DFT results

the gas-phase ion-pair formation e⁻ + CrO2I2 → CrOI2⁺ + O⁻ + e⁻ by r2SCAN-D4//ωB97X-D3(BJ) (remark: not checked against measurements; the double hybrid and the other functionals disagree; a ground state's spin is unsure) => thermochemical threshold at 0 K 12.85 eV
α-cristobalite SiO2(101) surface with 4.9 single silanol groups per nm², surface O atom (bonded to Si, and to Hf of the adsorbate; 0.3 Å below the adsorbate-free surface's top heavy atom) beside the adsorbed product of the step O-Hf(C5H5)(NMe2)2* → O-Hf(C5H5)(NMeCH2)* + HNMe2 (earlier: HfCp(NMe2)3 binds at O-H and loses NMe2 as HNMe2), adsorbed at an areal density of 0.61/nm² by HSE06 ΔSCF on r2SCAN+rVV10 geometries (remark: its lab check passed, but had no case like this; the product may have lower forms) => O 1s BE (vs. E_vac of the adsorbate-free surface, one-point calibration to experiment) 536.45 eV, E_B(O 1s) − E_B(substrate O 1s) -1.50 eV
amorphous phase of In-Ga-Zn-O with 10:1:1 cation stoichiometry, Ga atom (bonded to 4 O at 1.79 to 1.87 Å), defect-free, melt-quenched sample 2 by r2SCAN with semicore states (remark: such values missed their lab check; a learned potential made the glass) => ⁷¹Ga quadrupolar coupling constant C_Q -16.0 MHz
the reaction HCl* → Cl* + H* on Al-terminated θ-CuAl2(001) precovered with 9.6 Cl per nm², 1.46 nm² cell by optB88-vdW//rev-vdW-DF2 (remark: the same calculation in rev-vdW-DF2 missed its lab check on clean surfaces' barriers; the layer has a lower arrangement that the search missed; the surface itself rearranges; may include a further rebuilding of the surface; the clean surface's value is doubtful) => transition-state destabilization relative to the clean surface, both energies referenced to the gas (positive = less stable) 0.31 eV